With DFT-PBEsol, we obtain for Rb$_{2}$KAt$_{3}$ in P$\bar{3}$m1 (remark: without LO-TO splitting) a highest Γ-point phonon frequency of 110 cm-1.
With vdW-DF, we obtain for CsBaIrH6 in F-43m (remark: without LO-TO splitting) a highest Γ-point phonon frequency of 1891 cm-1.
With DFT-PBEsol, we obtain for Sr$_{2}$TaO$_{4}$ in I4/mmm (remark: without LO-TO splitting) a highest Γ-point phonon frequency of 650 cm-1.
With DFT-PBEsol, we obtain for MgPb$_{4}$S$_{2}$Se$_{3}$ in R3m (remark: without LO-TO splitting) a highest Γ-point phonon frequency of 253 cm-1.
Calculations on Na2ScO6I in R-3 with MACE-MPA-0 (machine-learned potential) (remark: without LO-TO splitting) yield a highest Γ-point phonon frequency of 732 cm-1.
Calculations on ZnNbF$_{6}$ in R$\bar{3}$ with PET-MAD-S 1.6 (machine-learned potential) (remark: without LO-TO splitting) yield a highest Γ-point phonon frequency of 634 cm-1.
Calculations on LiCdInSe$_{3}$ in Cm with DFT-PBEsol (remark: without LO-TO splitting) yield a highest Γ-point phonon frequency of 382 cm-1.
With DFT-PBEsol, we obtain for Pd$_{8}$Ga$_{2}$Ge in Immm (remark: without LO-TO splitting) a highest Γ-point phonon frequency of 235 cm-1.
With DFT-PBEsol, we obtain for Co$_{4}$NiIn$_{5}$ in P4/mmm (remark: without LO-TO splitting) a highest Γ-point phonon frequency of 204 cm-1.
With PET-OMat-S (machine-learned potential), we obtain for FeIr$_{2}$Rh in I4/mmm (remark: without LO-TO splitting) a highest Γ-point phonon frequency of 241 cm-1.
With PET-OMAD-S (machine-learned potential), we obtain for ordered LaSe$_{0.8}$S$_{0.2}$ in I4/mmm (remark: without LO-TO splitting) a highest Γ-point phonon frequency of 245 cm-1.
With DFT-PBEsol, we obtain for ScZr$_{4}$In in Cmmm (remark: without LO-TO splitting) a highest Γ-point phonon frequency of 198 cm-1.